Computed values

DFT-LDA run on 6-layer stack of H-MoTe2 in AbA BcB AbA BcB AbA BcB stacking, site order: bottom to top, uppercase = anion (remark: not checked against measurements) finished: absolute VBM position (referenced to the vacuum above) = -5.031 eV, E_C − E_vac,top = -4.268 eV
optB86b-vdW run on a parallel bilayer of WSe2 in AbA BcB stacking, at +1% biaxial strain, sites lettered from the bottom, anions in capitals (remark: not checked against measurements) finished: absolute VBM position (referenced to the vacuum above) = -5.160 eV, E_C − E_vac,top = -3.856 eV
DFT-LDA run on 5-layer stack of BN in Ab Bc Ab Ca Ac stacking, site order: bottom to top, uppercase = anion (remark: not checked against measurements) finished: absolute VBM position (referenced to the vacuum above) = -6.134 eV, E_C − E_vac,top = -2.128 eV